According to r2SCAN+rVV10, (C$_{4}$H$_{8}$N$_{10}$)Cl$_{2}$·2H$_{2}$O (P$\bar{1}$) has a highest lattice vibrational frequency of 3559 cm^-1, a zone-center wavenumber ν$_{LO}$ of the highest longitudinal mode of 3542 cm^-1, an average phonon wavenumber of 1063 cm^-1, a Θ$_{D}$ from the first moment of the phonon DOS of 2039 K, a largest phonon band gap of 1151 cm^-1 and an energy of zero-point lattice vibrations of 197.6 meV atom⁻¹.

At the r2SCAN level, Cu2Mg(PO4)2 (P1) shows a highest lattice vibrational frequency of 1184 cm^-1, a zone-center wavenumber ν$_{LO}$ of the highest longitudinal mode of 1180 cm^-1, an average phonon wavenumber of 476 cm^-1, a Θ$_{D}$ from the first moment of the phonon DOS of 913 K, a largest phonon band gap of 254 cm^-1 and an energy of zero-point lattice vibrations of 88.5 meV atom⁻¹.

At the r2SCAN+rVV10 level, 2H-MoSe2 (P63/mmc) shows a highest lattice vibrational frequency of 356 cm^-1, an average phonon wavenumber of 204 cm^-1, a Θ$_{D}$ from the first moment of the phonon DOS of 391 K, a largest phonon band gap of 28 cm^-1, an energy of zero-point lattice vibrations of 37.9 meV atom⁻¹ and a specific heat at constant volume at 298 K of 0.269 J/(g K).

According to r2SCAN+rVV10, Al$_{2}$GeTe (I$\bar{4}$2d) has a highest lattice vibrational frequency of 404 cm^-1, a zone-center wavenumber ν$_{LO}$ of the highest longitudinal mode of 404 cm^-1, an average phonon wavenumber of 204 cm^-1, a Θ$_{D}$ from the first moment of the phonon DOS of 392 K, a largest phonon band gap of 49 cm^-1 and an energy of zero-point lattice vibrations of 38.0 meV atom⁻¹.

At the r2SCAN+rVV10 level, ZrSiTe$_{4}$ (Cmc2$_{1}$) shows a highest lattice vibrational frequency of 351 cm^-1, a zone-center wavenumber ν$_{LO}$ of the highest longitudinal mode of 351 cm^-1, an average phonon wavenumber of 145 cm^-1, a Θ$_{D}$ from the first moment of the phonon DOS of 279 K, a largest phonon band gap of 38 cm^-1 and an energy of zero-point lattice vibrations of 27.0 meV atom⁻¹.

At the r2SCAN+rVV10 level, HgIBr (Cmc2$_{1}$) shows a highest lattice vibrational frequency of 225 cm^-1, a zone-center wavenumber ν$_{LO}$ of the highest longitudinal mode of 225 cm^-1, an average phonon wavenumber of 78 cm^-1, a Θ$_{D}$ from the first moment of the phonon DOS of 151 K, a largest phonon band gap of 58 cm^-1 and an energy of zero-point lattice vibrations of 14.6 meV atom⁻¹.

At the r2SCAN level, Hf3Al2 (P42/mnm) shows a highest lattice vibrational frequency of 407 cm^-1, an average phonon wavenumber of 180 cm^-1, a Θ$_{D}$ from the first moment of the phonon DOS of 345 K, a largest phonon band gap of 116 cm^-1, an energy of zero-point lattice vibrations of 33.4 meV atom⁻¹ and a specific heat at constant volume at 298 K of 0.195 J/(g K).

At the r2SCAN level, Ca$_{2}$Cu$_{3}$O$_{5}$ (Cmmm) shows a highest lattice vibrational frequency of 678 cm^-1, a zone-center wavenumber ν$_{LO}$ of the highest longitudinal mode of 678 cm^-1, an average phonon wavenumber of 298 cm^-1, a Θ$_{D}$ from the first moment of the phonon DOS of 572 K, a largest phonon band gap of 24 cm^-1 and an energy of zero-point lattice vibrations of 55.4 meV atom⁻¹.